First-principles data

| compound | symmetry | theory | result |
|---|---|---|---|
| ordered Ba₁.₅Ca₀.₅Mg | P4/mmm, #123 | PBEsol | lattice constant a 4.252 Å; lattice constant c 14.22 Å; density 3.233 g/cm³; mean distance to the nearest neighbour 3.757 Å; mean distance from Ba to its 8 nearest neighbours 3.836 Å |
| Al₂Cu₃Ge | R3̄m, #166 | r2SCAN | volume 14 Å³/atom |